{"compound": "gaseous AlMe(dmae)", "system": "name: (2-dimethylaminoethoxo)(methyl)aluminium", "method": "binary-encounter-Bethe (BEB) theory on Hartree-Fock orbitals with an ωB97M-V threshold", "remark": "not checked against measurements", "electron collisional ionisation rate coefficient in a Maxwellian plasma with kT_e = 2 eV [m³/s]": 1.8e-15, "electron collisional ionisation rate coefficient in a Maxwellian plasma with kT_e = 3 eV [m³/s]": 7.6e-15, "electron collisional ionisation rate coefficient in a Maxwellian plasma with kT_e = 5 eV [m³/s]": 3.3e-14, "electron collisional ionisation rate coefficient in a Maxwellian plasma with kT_e = 10 eV [m³/s]": 1.4e-13}
{"compound": "gaseous AlH(CF3)", "system": "name: hydrido(trifluoromethyl)aluminium", "method": "binary-encounter-Bethe (BEB) theory on Hartree-Fock orbitals with an ωB97M-V threshold", "remark": "not checked against measurements", "electron collisional ionisation rate coefficient in a Maxwellian plasma with kT_e = 2 eV [m³/s]": 2.7e-16, "electron collisional ionisation rate coefficient in a Maxwellian plasma with kT_e = 3 eV [m³/s]": 1.7e-15, "electron collisional ionisation rate coefficient in a Maxwellian plasma with kT_e = 5 eV [m³/s]": 9.1e-15, "electron collisional ionisation rate coefficient in a Maxwellian plasma with kT_e = 10 eV [m³/s]": 4.5e-14}
{"compound": "gaseous SO2H2", "system": "name: dihydridodioxosulfur", "method": "binary-encounter-Bethe (BEB) theory on Hartree-Fock orbitals with an ωB97M-V threshold", "remark": "not checked against measurements", "electron collisional ionisation rate coefficient in a Maxwellian plasma with kT_e = 2 eV [m³/s]": 3.9e-17, "electron collisional ionisation rate coefficient in a Maxwellian plasma with kT_e = 3 eV [m³/s]": 4.8e-16, "electron collisional ionisation rate coefficient in a Maxwellian plasma with kT_e = 5 eV [m³/s]": 4.4e-15, "electron collisional ionisation rate coefficient in a Maxwellian plasma with kT_e = 10 eV [m³/s]": 2.9e-14}
{"compound": "gaseous ZnBr", "system": "name: zinc monobromide", "method": "binary-encounter-Bethe (BEB) theory on Hartree-Fock orbitals with an ωB97M-V threshold", "remark": "not checked against measurements", "electron collisional ionisation rate coefficient in a Maxwellian plasma with kT_e = 2 eV [m³/s]": 3.9e-16, "electron collisional ionisation rate coefficient in a Maxwellian plasma with kT_e = 3 eV [m³/s]": 2.7e-15, "electron collisional ionisation rate coefficient in a Maxwellian plasma with kT_e = 5 eV [m³/s]": 1.5e-14, "electron collisional ionisation rate coefficient in a Maxwellian plasma with kT_e = 10 eV [m³/s]": 6.4e-14}
{"compound": "gaseous acac", "system": "name: the neutral radical of the acetylacetonato ligand", "method": "binary-encounter-Bethe (BEB) theory on Hartree-Fock orbitals with an ωB97M-V threshold", "remark": "not checked against measurements", "electron collisional ionisation rate coefficient in a Maxwellian plasma with kT_e = 2 eV [m³/s]": 1.3e-16, "electron collisional ionisation rate coefficient in a Maxwellian plasma with kT_e = 3 eV [m³/s]": 1.3e-15, "electron collisional ionisation rate coefficient in a Maxwellian plasma with kT_e = 5 eV [m³/s]": 1.1e-14, "electron collisional ionisation rate coefficient in a Maxwellian plasma with kT_e = 10 eV [m³/s]": 7e-14}
{"compound": "gaseous TiCl3(OSiH3)", "system": "name: trichloro(siloxo)titanium", "method": "binary-encounter-Bethe (BEB) theory on Hartree-Fock orbitals with an ωB97M-V threshold", "remark": "not checked against measurements; Hartree-Fock's electronic state may differ from DFT's", "electron collisional ionisation rate coefficient in a Maxwellian plasma with kT_e = 2 eV [m³/s]": 1.8e-16, "electron collisional ionisation rate coefficient in a Maxwellian plasma with kT_e = 3 eV [m³/s]": 2.1e-15, "electron collisional ionisation rate coefficient in a Maxwellian plasma with kT_e = 5 eV [m³/s]": 1.8e-14, "electron collisional ionisation rate coefficient in a Maxwellian plasma with kT_e = 10 eV [m³/s]": 1.1e-13}
{"compound": "gaseous BH2Et", "system": "name: ethylborane", "method": "binary-encounter-Bethe (BEB) theory on Hartree-Fock orbitals with an ωB97M-V threshold", "remark": "not checked against measurements", "electron collisional ionisation rate coefficient in a Maxwellian plasma with kT_e = 2 eV [m³/s]": 1.1e-16, "electron collisional ionisation rate coefficient in a Maxwellian plasma with kT_e = 3 eV [m³/s]": 1.1e-15, "electron collisional ionisation rate coefficient in a Maxwellian plasma with kT_e = 5 eV [m³/s]": 9e-15, "electron collisional ionisation rate coefficient in a Maxwellian plasma with kT_e = 10 eV [m³/s]": 5.3e-14}
{"compound": "gaseous SnH3(NEt2)", "system": "name: (diethylamido)trihydridotin", "method": "binary-encounter-Bethe (BEB) theory on Hartree-Fock orbitals with an ωB97M-V threshold", "remark": "not checked against measurements", "electron collisional ionisation rate coefficient in a Maxwellian plasma with kT_e = 2 eV [m³/s]": 6e-16, "electron collisional ionisation rate coefficient in a Maxwellian plasma with kT_e = 3 eV [m³/s]": 4.1e-15, "electron collisional ionisation rate coefficient in a Maxwellian plasma with kT_e = 5 eV [m³/s]": 2.5e-14, "electron collisional ionisation rate coefficient in a Maxwellian plasma with kT_e = 10 eV [m³/s]": 1.3e-13}
{"compound": "gaseous MgI(OH)", "system": "name: hydroxoiodomagnesium", "method": "binary-encounter-Bethe (BEB) theory on Hartree-Fock orbitals with an ωB97M-V threshold", "remark": "not checked against measurements", "electron collisional ionisation rate coefficient in a Maxwellian plasma with kT_e = 2 eV [m³/s]": 5.3e-16, "electron collisional ionisation rate coefficient in a Maxwellian plasma with kT_e = 3 eV [m³/s]": 3.8e-15, "electron collisional ionisation rate coefficient in a Maxwellian plasma with kT_e = 5 eV [m³/s]": 2.1e-14, "electron collisional ionisation rate coefficient in a Maxwellian plasma with kT_e = 10 eV [m³/s]": 8.8e-14}
{"compound": "gaseous SiH2(iPr)", "system": "name: dihydrido(isopropyl)silicon", "method": "binary-encounter-Bethe (BEB) theory on Hartree-Fock orbitals with an ωB97M-V threshold", "remark": "not checked against measurements", "electron collisional ionisation rate coefficient in a Maxwellian plasma with kT_e = 2 eV [m³/s]": 5e-16, "electron collisional ionisation rate coefficient in a Maxwellian plasma with kT_e = 3 eV [m³/s]": 3.2e-15, "electron collisional ionisation rate coefficient in a Maxwellian plasma with kT_e = 5 eV [m³/s]": 1.8e-14, "electron collisional ionisation rate coefficient in a Maxwellian plasma with kT_e = 10 eV [m³/s]": 9e-14}
{"compound": "gaseous HfF4(CO)", "system": "name: carbonyltetrafluorohafnium", "method": "binary-encounter-Bethe (BEB) theory on Hartree-Fock orbitals with an ωB97M-V threshold", "remark": "not checked against measurements; its ionization threshold is unsure; Hartree-Fock's electronic state may differ from DFT's", "electron collisional ionisation rate coefficient in a Maxwellian plasma with kT_e = 2 eV [m³/s]": 1.2e-17, "electron collisional ionisation rate coefficient in a Maxwellian plasma with kT_e = 3 eV [m³/s]": 2.6e-16, "electron collisional ionisation rate coefficient in a Maxwellian plasma with kT_e = 5 eV [m³/s]": 3.6e-15, "electron collisional ionisation rate coefficient in a Maxwellian plasma with kT_e = 10 eV [m³/s]": 3.3e-14}
{"compound": "gaseous SiHFI2", "system": "name: fluorodiiodosilane", "method": "binary-encounter-Bethe (BEB) theory on Hartree-Fock orbitals with an ωB97M-V threshold", "remark": "not checked against measurements", "electron collisional ionisation rate coefficient in a Maxwellian plasma with kT_e = 2 eV [m³/s]": 5.1e-16, "electron collisional ionisation rate coefficient in a Maxwellian plasma with kT_e = 3 eV [m³/s]": 4e-15, "electron collisional ionisation rate coefficient in a Maxwellian plasma with kT_e = 5 eV [m³/s]": 2.4e-14, "electron collisional ionisation rate coefficient in a Maxwellian plasma with kT_e = 10 eV [m³/s]": 1.1e-13}
{"compound": "gaseous IrCp(CO)(SMe2)", "system": "name: carbonyl(cyclopentadienyl)(dimethyl sulfide)iridium", "method": "binary-encounter-Bethe (BEB) theory on Hartree-Fock orbitals with an ωB97M-V threshold", "remark": "not checked against measurements; Hartree-Fock's electronic state may differ from DFT's", "electron collisional ionisation rate coefficient in a Maxwellian plasma with kT_e = 2 eV [m³/s]": 1.8e-15, "electron collisional ionisation rate coefficient in a Maxwellian plasma with kT_e = 3 eV [m³/s]": 9.4e-15, "electron collisional ionisation rate coefficient in a Maxwellian plasma with kT_e = 5 eV [m³/s]": 4.7e-14, "electron collisional ionisation rate coefficient in a Maxwellian plasma with kT_e = 10 eV [m³/s]": 2.1e-13}
{"compound": "gaseous In(CH2tBu)Cl2", "system": "name: dichloro(neopentyl)indium", "method": "binary-encounter-Bethe (BEB) theory on Hartree-Fock orbitals with an ωB97M-V threshold", "remark": "not checked against measurements", "electron collisional ionisation rate coefficient in a Maxwellian plasma with kT_e = 2 eV [m³/s]": 3.3e-16, "electron collisional ionisation rate coefficient in a Maxwellian plasma with kT_e = 3 eV [m³/s]": 3.3e-15, "electron collisional ionisation rate coefficient in a Maxwellian plasma with kT_e = 5 eV [m³/s]": 2.5e-14, "electron collisional ionisation rate coefficient in a Maxwellian plasma with kT_e = 10 eV [m³/s]": 1.4e-13}
{"compound": "gaseous WF2(NH2)", "system": "name: amidodifluorotungsten", "method": "binary-encounter-Bethe (BEB) theory on Hartree-Fock orbitals with an ωB97M-V threshold", "remark": "not checked against measurements; Hartree-Fock's electronic state may differ from DFT's; a ground state's spin is unsure", "electron collisional ionisation rate coefficient in a Maxwellian plasma with kT_e = 2 eV [m³/s]": 3.6e-16, "electron collisional ionisation rate coefficient in a Maxwellian plasma with kT_e = 3 eV [m³/s]": 2.2e-15, "electron collisional ionisation rate coefficient in a Maxwellian plasma with kT_e = 5 eV [m³/s]": 1.2e-14, "electron collisional ionisation rate coefficient in a Maxwellian plasma with kT_e = 10 eV [m³/s]": 5.8e-14}
{"compound": "gaseous ZnEt(SiMe3)", "system": "name: ethyl(trimethylsilyl)zinc", "method": "binary-encounter-Bethe (BEB) theory on Hartree-Fock orbitals with an ωB97M-V threshold", "remark": "not checked against measurements", "electron collisional ionisation rate coefficient in a Maxwellian plasma with kT_e = 2 eV [m³/s]": 7.5e-16, "electron collisional ionisation rate coefficient in a Maxwellian plasma with kT_e = 3 eV [m³/s]": 5.1e-15, "electron collisional ionisation rate coefficient in a Maxwellian plasma with kT_e = 5 eV [m³/s]": 3e-14, "electron collisional ionisation rate coefficient in a Maxwellian plasma with kT_e = 10 eV [m³/s]": 1.5e-13}
{"compound": "gaseous RhF(OH)", "system": "name: fluoro(hydroxo)rhodium", "method": "binary-encounter-Bethe (BEB) theory on Hartree-Fock orbitals with an ωB97M-V threshold", "remark": "not checked against measurements; Hartree-Fock's electronic state may differ from DFT's", "electron collisional ionisation rate coefficient in a Maxwellian plasma with kT_e = 2 eV [m³/s]": 7.5e-17, "electron collisional ionisation rate coefficient in a Maxwellian plasma with kT_e = 3 eV [m³/s]": 7.7e-16, "electron collisional ionisation rate coefficient in a Maxwellian plasma with kT_e = 5 eV [m³/s]": 6.2e-15, "electron collisional ionisation rate coefficient in a Maxwellian plasma with kT_e = 10 eV [m³/s]": 3.9e-14}
{"compound": "gaseous C6HF5", "system": "name: pentafluorobenzene", "method": "binary-encounter-Bethe (BEB) theory on Hartree-Fock orbitals with an ωB97M-V threshold", "remark": "not checked against measurements", "electron collisional ionisation rate coefficient in a Maxwellian plasma with kT_e = 2 eV [m³/s]": 1.9e-16, "electron collisional ionisation rate coefficient in a Maxwellian plasma with kT_e = 3 eV [m³/s]": 1.5e-15, "electron collisional ionisation rate coefficient in a Maxwellian plasma with kT_e = 5 eV [m³/s]": 1e-14, "electron collisional ionisation rate coefficient in a Maxwellian plasma with kT_e = 10 eV [m³/s]": 6.3e-14}
{"compound": "gaseous [ZnCl2]2", "system": "name: zinc dichloride dimer", "method": "binary-encounter-Bethe (BEB) theory on Hartree-Fock orbitals with an ωB97M-V threshold", "remark": "not checked against measurements", "electron collisional ionisation rate coefficient in a Maxwellian plasma with kT_e = 2 eV [m³/s]": 2.3e-16, "electron collisional ionisation rate coefficient in a Maxwellian plasma with kT_e = 3 eV [m³/s]": 2.4e-15, "electron collisional ionisation rate coefficient in a Maxwellian plasma with kT_e = 5 eV [m³/s]": 1.8e-14, "electron collisional ionisation rate coefficient in a Maxwellian plasma with kT_e = 10 eV [m³/s]": 1.1e-13}
{"compound": "gaseous ZrF(NMe2)", "system": "name: (dimethylamido)fluorozirconium", "method": "binary-encounter-Bethe (BEB) theory on Hartree-Fock orbitals with an ωB97M-V threshold", "remark": "not checked against measurements; Hartree-Fock's electronic state may differ from DFT's; a ground state's spin is unsure", "electron collisional ionisation rate coefficient in a Maxwellian plasma with kT_e = 2 eV [m³/s]": 1.6e-15, "electron collisional ionisation rate coefficient in a Maxwellian plasma with kT_e = 3 eV [m³/s]": 6.7e-15, "electron collisional ionisation rate coefficient in a Maxwellian plasma with kT_e = 5 eV [m³/s]": 2.8e-14, "electron collisional ionisation rate coefficient in a Maxwellian plasma with kT_e = 10 eV [m³/s]": 1.1e-13}
{"compound": "gaseous Ru(C2H4)(CO)3", "system": "name: tricarbonyl(ethylene)ruthenium", "method": "binary-encounter-Bethe (BEB) theory on Hartree-Fock orbitals with an ωB97M-V threshold", "remark": "not checked against measurements; Hartree-Fock's electronic state may differ from DFT's", "electron collisional ionisation rate coefficient in a Maxwellian plasma with kT_e = 2 eV [m³/s]": 5.6e-16, "electron collisional ionisation rate coefficient in a Maxwellian plasma with kT_e = 3 eV [m³/s]": 3.6e-15, "electron collisional ionisation rate coefficient in a Maxwellian plasma with kT_e = 5 eV [m³/s]": 2.1e-14, "electron collisional ionisation rate coefficient in a Maxwellian plasma with kT_e = 10 eV [m³/s]": 1.1e-13}
{"compound": "gaseous TiCpMe", "system": "name: (cyclopentadienyl)(methyl)titanium", "method": "binary-encounter-Bethe (BEB) theory on Hartree-Fock orbitals with an ωB97M-V threshold", "remark": "not checked against measurements; Hartree-Fock's electronic state may differ from DFT's", "electron collisional ionisation rate coefficient in a Maxwellian plasma with kT_e = 2 eV [m³/s]": 1.2e-15, "electron collisional ionisation rate coefficient in a Maxwellian plasma with kT_e = 3 eV [m³/s]": 6.3e-15, "electron collisional ionisation rate coefficient in a Maxwellian plasma with kT_e = 5 eV [m³/s]": 3.1e-14, "electron collisional ionisation rate coefficient in a Maxwellian plasma with kT_e = 10 eV [m³/s]": 1.4e-13}
{"compound": "gaseous AlH2(PH3)", "system": "name: dihydrido(phosphine)aluminium", "method": "binary-encounter-Bethe (BEB) theory on Hartree-Fock orbitals with an ωB97M-V threshold", "remark": "not checked against measurements", "electron collisional ionisation rate coefficient in a Maxwellian plasma with kT_e = 2 eV [m³/s]": 1.4e-15, "electron collisional ionisation rate coefficient in a Maxwellian plasma with kT_e = 3 eV [m³/s]": 6.1e-15, "electron collisional ionisation rate coefficient in a Maxwellian plasma with kT_e = 5 eV [m³/s]": 2.5e-14, "electron collisional ionisation rate coefficient in a Maxwellian plasma with kT_e = 10 eV [m³/s]": 9.2e-14}
{"compound": "gaseous Al(NEt2)2", "system": "name: bis(diethylamido)aluminium", "method": "binary-encounter-Bethe (BEB) theory on Hartree-Fock orbitals with an ωB97M-V threshold", "remark": "not checked against measurements", "electron collisional ionisation rate coefficient in a Maxwellian plasma with kT_e = 2 eV [m³/s]": 1.3e-15, "electron collisional ionisation rate coefficient in a Maxwellian plasma with kT_e = 3 eV [m³/s]": 7.3e-15, "electron collisional ionisation rate coefficient in a Maxwellian plasma with kT_e = 5 eV [m³/s]": 4.1e-14, "electron collisional ionisation rate coefficient in a Maxwellian plasma with kT_e = 10 eV [m³/s]": 2e-13}